Crystal  System  Theory  Remark  Result
a-HfO2 (6.7 OH/nm²)  reaction Hf(NMe2)4 → HfC8H24N4(H)* (in which the surface's O-H bond parts, with what it took from the surface in brackets; Hf(NMe2)4 = tetrakis(dimethylamido)hafnium) at a full inhibitor layer of aniline (bound by aniline + OH* → C6H6N* + H2O; 4.2 per nm²), less one molecule per cell,, 1.19 nm² surface unit cell, gas-phase pressure of 10 Pa  transition-state theory on ωB97M-V//r2SCAN+rVV10  not checked against measurements; from a constrained structure, not a true saddle; one patch of a glass that a learned potential made; with estimated vibrations  Arrhenius activation energy of the reaction from the adsorbed state at 250 °C 0.14 eV; log10 of the rate constant from the adsorbed state in s⁻¹ at 250 °C 8.6; lg(k_rev/s⁻¹), T = 250 °C 11.7; log10 of the forward rate per site in s⁻¹ at 250 °C, ignoring the reverse reaction 3.1
clean TiN(100) surface  reaction HfCp2Cl2 → Hf(C5H5)Cl2* + C5H5* (HfCp2Cl2 = dichlorobis(cyclopentadienyl)hafnium), 1.16 nm² surface unit cell, gas-phase pressure of 10 Pa  transition-state theory on rev-vdW-DF2//r2SCAN+rVV10  this method missed its lab check on sticking probabilities; the path was followed in a higher electronic state  Arrhenius activation energy of the reaction from the adsorbed state at 250 °C 1.08 eV; log10 of the rate constant from the adsorbed state in s⁻¹ at 250 °C 2.2; lg(k_rev/s⁻¹), T = 250 °C -6.6; log10 of the reaction probability at 250 °C -6.0
H-capped silicon (100)-(2×1) surface, one H on each atom of the dimers  reaction Si-H* + RuCpEt(CO)2 → Si-RuEt(CO)2* + CpH (RuCpEt(CO)2 = dicarbonyl(cyclopentadienyl)(ethyl)ruthenium), 1.18 nm² surface unit cell, gas-phase pressure of 10 Pa  transition-state theory on r2SCAN+rVV10  this method missed its lab check on sticking probabilities  Arrhenius activation energy of the reaction from the adsorbed state at 250 °C 1.79 eV; log10 of the pre-exponential factor for the reaction from the adsorbed state in s⁻¹ at 250 °C 13.3; log10 of the rate constant from the adsorbed state in s⁻¹ at 250 °C -4.0; lg(k_rev/s⁻¹), T = 250 °C 6.9; log10 of the reaction probability at 250 °C -17.6
hydroxylated m-ZrO2(-111) with 4.5 × 10¹⁴ bridging OH/cm²  reaction O-H* + Hf(NMe2)4 → O-Hf(NMe2)3* + HNMe2 (Hf(NMe2)4 = tetrakis(dimethylamido)hafnium) at a full inhibitor layer of bis(dimethylamino)dimethylsilane (bound by SiMe2(NMe2)2 + H* → SiC4H12N* + C2H7N; 2.3 per nm²), less one molecule per cell,, 1.33 nm² surface unit cell, gas-phase pressure of 10 Pa  transition-state theory on optB88-vdW//r2SCAN+rVV10  not checked against measurements; with estimated vibrations  Arrhenius activation energy of the reaction from the adsorbed state at 250 °C 0.50 eV; log10 of the rate constant from the adsorbed state in s⁻¹ at 250 °C 8.3; lg(k_rev/s⁻¹), T = 250 °C 8.8; log10 of the reaction probability at 250 °C 0.0
clean (110) facet of W  reaction Hf(OiPr)4 → C12H27HfO4* + H* (by C-H scission; Hf(OiPr)4 = tetraisopropoxohafnium) at a full inhibitor layer of bis(dimethylamino)dimethylsilane (bound by SiMe2(NMe2)2 → SiC4H12N* + C2H6N*; 1.3 per nm²), 1.48 nm² surface unit cell, gas-phase pressure of 10 Pa  transition-state theory on rev-vdW-DF2//r2SCAN+rVV10  not checked against measurements; an unconfirmed saddle; the inhibitors move aside, over an unknown barrier; with estimated vibrations  Arrhenius activation energy of the reaction from the adsorbed state at 250 °C 1.27 eV; log10 of the rate constant from the adsorbed state in s⁻¹ at 250 °C -2.6; lg(k_rev/s⁻¹), T = 250 °C 4.6; log10 of the reaction probability at 250 °C -15.7
a-SiO2 (4.1 OH/nm²)  reaction O-H* + MoO2Cl2 → O-MoO2Cl* + HCl at a full inhibitor layer of dichlorodimethylsilane (bound by SiMe2Cl2 + H* → SiC2H6Cl* + HCl; 2.8 per nm²), 1.45 nm² surface unit cell, gas-phase pressure of 10 Pa  transition-state theory on HSE06-D3(BJ)//r2SCAN+rVV10  not checked against measurements; one patch of a glass that a learned potential made; the slab has a lower form; with estimated vibrations  Arrhenius activation energy of the reaction from the adsorbed state at 400 °C 0.86 eV; log10 of the rate constant from the adsorbed state in s⁻¹ at 400 °C 5.4; lg(k_rev/s⁻¹), T = 400 °C 11.1; log10 of the reaction probability at 400 °C -7.9
clean (0001) facet of Ru  reaction Ru(EtCp)2 → C14H17Ru* + H* (by C-H scission; Ru(EtCp)2 = bis(ethylcyclopentadienyl)ruthenium) at a full inhibitor layer of CF3COOH (bound by CF3COOH → C2O2F3* + ½ H2; 6.3 per nm²), 1.57 nm² surface unit cell, gas-phase pressure of 10 Pa  transition-state theory on rev-vdW-DF2//r2SCAN+rVV10  not checked against measurements; from a constrained structure, not a true saddle; the inhibitors move aside, over an unknown barrier; with estimated vibrations  Arrhenius activation energy of the reaction from the adsorbed state at 250 °C 4.48 eV; log10 of the rate constant from the adsorbed state in s⁻¹ at 250 °C -30.3; log10 of the reaction probability at 250 °C -42.6
a-Al2O3 (7.2 OH/nm²)  reaction O-[C3H9Si]* + MoF6 → O-MoF5* + [C3H9Si]F at a full inhibitor layer of (dimethylamino)trimethylsilane (bound by SiMe3(NMe2) + H* → SiC3H9* + C2H7N; 2.7 per nm²), 1.11 nm² surface unit cell, gas-phase pressure of 10 Pa  transition-state theory on rev-vdW-DF2//r2SCAN+rVV10  not checked against measurements; one patch of a glass that a learned potential made; the slab has a lower form; with estimated vibrations  Arrhenius activation energy of the reaction from the adsorbed state at 400 °C 1.08 eV; log10 of the rate constant from the adsorbed state in s⁻¹ at 400 °C 2.2; lg(k_rev/s⁻¹), T = 400 °C 0.9; log10 of the reaction probability at 400 °C -11.6
amorphous Ta2O5 with 4.7 OH per nm²  reaction Ru(tmm)(CO)3 → Ru(tmm)(CO)2* + CO (Ru(tmm)(CO)3 = tricarbonyl(trimethylenemethane)ruthenium) at a full inhibitor layer of acetic acid (bound by AcOH + OH* → C2H3O2* + H2O; 3.9 per nm²), 1.27 nm² cell, gas at 10 Pa  transition-state theory on ωB97M-V//r2SCAN+rVV10  not checked against measurements; an unconfirmed saddle; one patch of a glass that a learned potential made; the reference layer relaxed to a lower form; the slab has a lower form; with estimated vibrations  Arrhenius activation energy of the reaction from the adsorbed state at 250 °C 1.52 eV; log10 of the rate constant from the adsorbed state in s⁻¹ at 250 °C -1.4; lg(k_rev/s⁻¹), T = 250 °C 8.2; log10 of the reaction probability at 250 °C -11.0
amorphous WO3, OH coverage 4.1 nm⁻² (native WOx model)  reaction O-H* + MoO2Cl2 → O-MoO2Cl* + HCl at a full inhibitor layer of ethanol (bound by EtOH + OH* → C2H5O* + H2O; 3.4 per nm²), 1.46 nm² surface unit cell, gas-phase pressure of 10 Pa  transition-state theory on ωB97M-V//r2SCAN+rVV10  not checked against measurements; one patch of a glass that a learned potential made; with estimated vibrations  Arrhenius activation energy of the reaction from the adsorbed state at 400 °C 1.15 eV; log10 of the rate constant from the adsorbed state in s⁻¹ at 400 °C 4.6; lg(k_rev/s⁻¹), T = 400 °C 10.1; log10 of the reaction probability at 400 °C -6.8
bare Cu(111)  reaction Ta(NMe2)5 → C10H29N5Ta* + H* (by C-H scission; Ta(NMe2)5 = pentakis(dimethylamido)tantalum) at a full inhibitor layer of acetic acid (bound by AcOH → C2H3O2* + ½ H2; 6.7 per nm²), less one molecule per cell,, 1.48 nm² cell, gas at 10 Pa  transition-state theory on r2SCAN+rVV10  not checked against measurements; the inhibitors move aside, over an unknown barrier; with estimated vibrations  Arrhenius activation energy of the reaction from the adsorbed state at 250 °C 1.64 eV; log10 of the pre-exponential factor for the reaction from the adsorbed state in s⁻¹ at 250 °C 14.1; log10 of the rate constant from the adsorbed state in s⁻¹ at 250 °C -1.7; lg(k_rev/s⁻¹), T = 250 °C -0.5; log10 of the reaction probability at 250 °C -14.1
4H-SiC(0001) with 1 ML of H (one atop each surface Si)  reaction Si-H* + MoOCl4 → Si-Cl* + MoHOCl3, 0.98 nm² surface unit cell, gas-phase pressure of 10 Pa  transition-state theory on HSE06-D3(BJ)//r2SCAN+rVV10  r2SCAN+rVV10 missed its lab check on sticking probabilities; an electron probably moves on adsorption; on the hexagonally stacked one of this polytype's two terraces; with estimated vibrations  Arrhenius activation energy of the reaction from the adsorbed state at 250 °C 1.74 eV; log10 of the rate constant from the adsorbed state in s⁻¹ at 250 °C -4.6
a-Si3N4 surface bearing 4.3 NH2 groups and 4.3 NH groups per nm²  reaction PH3 → PH2* + H* (with the H going to the surface's N, opening one of the surface's Si-N bonds), 1.16 nm² surface unit cell, gas-phase pressure of 10 Pa  transition-state theory on r2SCAN+rVV10  this method missed its lab check on sticking probabilities; an unconfirmed saddle; its edge-sharing tetrahedra may be unusually reactive; one patch of a glass that a learned potential made; the saddle may be that of another motion; the slab has a lower form; with estimated vibrations  Arrhenius activation energy of the reaction from the adsorbed state at 250 °C 1.03 eV; log10 of the pre-exponential factor for the reaction from the adsorbed state in s⁻¹ at 250 °C 10.9; log10 of the rate constant from the adsorbed state in s⁻¹ at 250 °C 1.1; lg(k_rev/s⁻¹), T = 250 °C 5.6; log10 of the forward rate per site in s⁻¹ at 250 °C, ignoring the reverse reaction -7.1
OH-covered Cu2O(100) (5.6 bridging OH per nm²), a model for native Cu oxide  reaction Ru(chd)(CO)3 → Ru(chd)(CO)2* + CO (Ru(chd)(CO)3 = tricarbonyl(1,3-cyclohexadiene)ruthenium), 1.43 nm² surface unit cell, gas-phase pressure of 10 Pa  transition-state theory on optB88-vdW//r2SCAN+rVV10  r2SCAN+rVV10 missed its lab check on sticking probabilities  Arrhenius activation energy of the reaction from the adsorbed state at 250 °C 1.15 eV; log10 of the rate constant from the adsorbed state in s⁻¹ at 250 °C 1.0; lg(k_rev/s⁻¹), T = 250 °C 10.0; log10 of the reaction probability at 250 °C -10.0
bare Mo(110)  reaction Si(OH)(OtBu)3 → Si(OH)(OtBu)2* + OtBu* (Si(OH)(OtBu)3 = tris(tert-butoxy)(hydroxy)silane), 1.12 nm² cell, gas at 10 Pa  transition-state theory on optB88-vdW//r2SCAN+rVV10  r2SCAN+rVV10 missed its lab check on sticking probabilities; crowded by its periodic images; the adsorbed molecule has a nearly broken bond; with estimated vibrations  Arrhenius activation energy of the reaction from the adsorbed state at 250 °C 0.17 eV; log10 of the rate constant from the adsorbed state in s⁻¹ at 250 °C 11.0
wurtzite-type CoO(0001) surface with a bridging OH coverage of 5.7 nm⁻² (model of the native oxide of Co)  reaction O-H* + Hf(NMe2)4 → O-Hf(NMe2)3* + HNMe2 (Hf(NMe2)4 = tetrakis(dimethylamido)hafnium) at a full inhibitor layer of acetic acid (bound by AcOH + OH* → C2H3O2* + H2O; 5.7 per nm²), less one molecule per cell,, 1.40 nm² surface unit cell, gas-phase pressure of 10 Pa  transition-state theory on HSE06-D3(BJ)//r2SCAN+rVV10  not checked against measurements; with estimated vibrations  Arrhenius activation energy of the reaction from the adsorbed state at 250 °C 1.60 eV; log10 of the rate constant from the adsorbed state in s⁻¹ at 250 °C -7.4; lg(k_rev/s⁻¹), T = 250 °C 5.6; log10 of the reaction probability at 250 °C -19.6
a-TiO2 (4.1 OH/nm²)  reaction [C2H5O]* + Ru(tmm)(CO)3 → [C2H5O]Ru(tmm)(CO)2* + CO (Ru(tmm)(CO)3 = tricarbonyl(trimethylenemethane)ruthenium) at a full inhibitor layer of ethanol (bound by EtOH + OH* → C2H5O* + H2O; 4.1 per nm²), less one molecule per cell,, 1.46 nm² surface unit cell, gas-phase pressure of 10 Pa  transition-state theory on HSE06-D3(BJ)//r2SCAN+rVV10  not checked against measurements; an unconfirmed saddle; one patch of a glass that a learned potential made; with estimated vibrations  Arrhenius activation energy of the reaction from the adsorbed state at 250 °C 1.70 eV; log10 of the rate constant from the adsorbed state in s⁻¹ at 250 °C -3.9; lg(k_rev/s⁻¹), T = 250 °C 5.7; log10 of the reaction probability at 250 °C -15.3
a-InGaZnO4 (6.9 OH/nm²)  reaction O-H* + HfCl4 → O-HfCl3* + HCl at a full inhibitor layer of (dimethylamino)trimethylsilane (bound by SiMe3(NMe2) + H* → SiC3H9* + C2H7N; 3.4 per nm²), 1.16 nm² surface unit cell, gas-phase pressure of 10 Pa  transition-state theory on ωB97M-V//r2SCAN+rVV10  not checked against measurements; from a constrained structure, not a true saddle; one patch of a glass that a learned potential made; the slab has a lower form; the true top may be higher; with estimated vibrations  Arrhenius activation energy of the reaction from the adsorbed state at 250 °C 1.51 eV; log10 of the rate constant from the adsorbed state in s⁻¹ at 250 °C -4.0; log10 of the reaction probability at 250 °C -17.4
amorphous MoO3 surface bearing 4.1 OH groups per square nanometer, a model of the native oxide on Mo metal  reaction O-H* + Ru(EtCp)(NC4H4) → O-Ru(EtCp)* + pyrrole (Ru(EtCp)(NC4H4) = (ethylcyclopentadienyl)(pyrrolyl)ruthenium), 1.46 nm² surface unit cell, gas-phase pressure of 10 Pa  transition-state theory on HSE06-D3(BJ)//r2SCAN+rVV10  r2SCAN+rVV10 missed its lab check on sticking probabilities; an upper limit; from a constrained structure, not a true saddle; one patch of a glass that a learned potential made; with estimated vibrations  Arrhenius activation energy of the reaction from the adsorbed state at 250 °C 1.08 eV; log10 of the rate constant from the adsorbed state in s⁻¹ at 250 °C 2.2; log10 of the reaction probability at 250 °C -4.0
amorphous Si2N2O with surface coverages of 1.7 nm⁻² for NH2, 3.4 nm⁻² for OH and 3.4 nm⁻² for NH  reaction O-H* + Si3H8 → O-SiH(SiH3)2* + H2, 1.18 nm² surface unit cell, gas-phase pressure of 10 Pa  transition-state theory on HSE06-D3(BJ)//r2SCAN+rVV10  r2SCAN+rVV10 missed its lab check on sticking probabilities; its edge-sharing tetrahedra may be unusually reactive; one patch of a glass that a learned potential made; the slab has a lower form  Arrhenius activation energy of the reaction from the adsorbed state at 250 °C 1.34 eV; log10 of the rate constant from the adsorbed state in s⁻¹ at 250 °C -0.4; lg(k_rev/s⁻¹), T = 250 °C -5.5; log10 of the reaction probability at 250 °C -11.7
bare C54-TiSi2(001) slab  reaction Ru(dmbd)(CO)3 → C9H9O3Ru* + H* (by C-H scission; Ru(dmbd)(CO)3 = tricarbonyl(2,3-dimethylbutadiene)ruthenium), 1.57 nm² surface unit cell, gas-phase pressure of 10 Pa  transition-state theory on optB88-vdW//r2SCAN+rVV10  r2SCAN+rVV10 missed its lab check on sticking probabilities; other bonds change too; the slab has a lower form  Arrhenius activation energy of the reaction from the adsorbed state at 250 °C 0.99 eV; log10 of the rate constant from the adsorbed state in s⁻¹ at 250 °C 2.0; lg(k_rev/s⁻¹), T = 250 °C 9.2; log10 of the reaction probability at 250 °C 0.0